Computed values

Compound & System & Theory & Remark & Result \\
\hline
non-crystalline In–Ga–Zn oxide with [In]:[Ga]:[Zn] = 5:1:6 & Zn atom (with a share of the trapped electrons; neighbours O at 1.97, 2.04 and 2.05 Å; nearest metal In at 2.73 Å; 5.01 Å from the defect) at interstitial H (charge -1; as a hydroxyl; nearest metals Zn at 2.3 Å, In at 2.6 Å, In at 2.8 Å, Zn at 2.9 Å and In at 2.9 Å) & HSE06 on r2SCAN geometries & such values missed their lab check; a learned potential made the glass; it may ionize in a larger cell; metals trap two of the electrons, and in HSE06 such forms are almost never as stable as charge +1; the sign means little, as η is near 1 & ⁶⁷Zn C_Q -10.4 MHz; EFG asymmetry parameter η 0.91 \\
amorphous gallium zinc oxide with an atomic Ga:Zn ratio of 1:5 & Zn atom (bonded to 3 O at 1.82 to 1.93 Å), defect-free, quenched sample 2 & LAK on r2SCAN geometries & such values missed their lab check; a learned potential made the glass & ⁶⁷Zn C_Q 54.5 MHz \\
amorphous In-Zn oxide (In:Zn = 1:5) & Zn atom (bonded to 4 O; 3.57 Å from the defect) at an O vacancy holding one H (charge +1; as H on metal; the missing O was bonded to 3 In; nearest metals In at 2.1 Å, In at 2.2 Å, In at 2.9 Å, In at 3.5 Å and Zn at 3.6 Å) & LAK on r2SCAN geometries & such values missed their lab check; a learned potential made the glass & ⁶⁷Zn C_Q 15.9 MHz \\
amorphous InGaZnO4 (cooled at 270 K/ps) & Zn atom (bonded to 4 O; to 5 O without the defect; 2.42 Å from the defect) at an O vacancy (charge +2; the missing O was bonded to 1 In, 2 Ga and 1 Zn; nearest metals Ga at 2.1 Å, In at 2.2 Å, Ga at 2.3 Å, Zn at 2.4 Å and Ga at 3.6 Å) & LAK on r2SCAN geometries & such values missed their lab check; a learned potential made the glass & ⁶⁷Zn C_Q 18.8 MHz \\
amorphous gallium zinc oxide with an atomic Ga:Zn ratio of 1:2 & Zn atom (neighbours O at 1.93, 2.00 and 2.01 Å; H at 1.65 Å; nearest metal Zn at 2.66 Å; 1.65 Å from the defect) at an O vacancy holding one H (charge -1; as H on metal; the missing O was bonded to 2 Ga and 1 Zn; nearest metals Ga at 1.6 Å, Ga at 1.7 Å, Zn at 2.1 Å, Zn at 2.6 Å and Zn at 3.5 Å) & HSE06 on r2SCAN geometries & such values missed their lab check; a learned potential made the glass; metals trap two of the electrons, and in HSE06 such forms are almost never as stable as charge +1 & ⁶⁷Zn C_Q 19.8 MHz; EFG asymmetry parameter η 0.59 \\
amorphous indium zinc oxide with an atomic In:Zn ratio of 1:2 & Zn atom (bonded to 4 O; 3.66 Å from the defect) at interstitial H (charge +1; as a hydroxyl; nearest metals Zn at 2.3 Å, In at 2.6 Å, In at 2.8 Å, In at 2.9 Å and Zn at 3.2 Å) & DFT-r2SCAN & such values missed their lab check; a learned potential made the glass & ⁶⁷Zn C_Q 15.2 MHz; EFG asymmetry parameter η 0.66 \\
non-crystalline In–Ga–Zn oxide with [In]:[Ga]:[Zn] = 3:2:1 & Zn atom (bonded to 4 O at 1.91 to 2.12 Å), defect-free, quenched sample 1 & HSE06 on r2SCAN geometries & such values missed their lab check; a learned potential made the glass & ⁶⁷Zn C_Q 17.4 MHz \\
non-crystalline In–Ga–Zn oxide with [In]:[Ga]:[Zn] = 1:3:6 & Zn atom (bonded to 5 O; 3.70 Å from the defect) at interstitial H (charge -1; as a hydroxyl; nearest metals Zn at 2.4 Å, Zn at 2.4 Å, Zn at 2.6 Å, Zn at 2.7 Å and In at 2.7 Å) & HSE06 on r2SCAN geometries & such values missed their lab check; a learned potential made the glass; it may ionize in a larger cell; metals trap two of the electrons, and in HSE06 such forms are almost never as stable as charge +1 & ⁶⁷Zn C_Q 9.9 MHz \\